Calculated properties

r²SCAN run on hexagonal Sm2Mn12P7 in P-6, no. 174 finished: atomic volume = 15 Å3/atom
r2SCAN+rVV10 run on Y5P4S in I4/m finished: atomic volume = 22 Å3/atom
r²SCAN run on rhombohedral Li2Cu3Si in R-3m, no. 166 finished: atomic volume = 13 Å3/atom
r2SCAN+U run on FeGa7Mo8O32 in Fmm2 finished: atomic volume = 11 Å3/atom